Simulation summary

hexagonal MgCu2Zn9 (P6/mmm); r2SCAN; bare conduction-electron plasma energy Ep 7.80 eV; lowest bare plasma energy over all polarisations 7.71 eV; position of the lowest plasmon resonance 12.19 eV; LSPR quality factor −ε′/ε″ (λ = 633 nm) 0.69; solar energy absorption of an opaque layer 22 %; daylight transmittance of a 10 nm film 15 %
Hf2Rh3Ir3 (Pmmm); r2SCAN; bare conduction-electron plasma energy Ep 5.81 eV; lowest bare plasma energy over all polarisations 5.64 eV; LSPR quality factor −ε′/ε″ (λ = 633 nm) 0.16; solar energy absorption of an opaque layer 38 %; daylight transmittance of a 10 nm film 26 %; hyperbolic bandwidth 0.00 eV
Pd3Bi (I4/mmm); r2SCAN; bare conduction-electron plasma energy Ep 4.87 eV; lowest bare plasma energy over all polarisations 4.28 eV; position of the lowest plasmon resonance 6.46 eV; LSPR quality factor −ε′/ε″ (λ = 633 nm) 0.17; solar energy absorption of an opaque layer 37 %; daylight transmittance of a 10 nm film 22 %
hexagonal Ti6Si2S (P-62m); r2SCAN; bare conduction-electron plasma energy Ep 1.87 eV; lowest bare plasma energy over all polarisations 1.76 eV; position of the lowest plasmon resonance 8.63 eV; LSPR quality factor −ε′/ε″ (λ = 633 nm) 0.33; solar energy absorption of an opaque layer 41 %; daylight transmittance of a 10 nm film 29 %